Computed values

According to DFT-PBE, Zn3SeTe2 (Imm2) has a formation enthalpy of -0.53 eV/atom.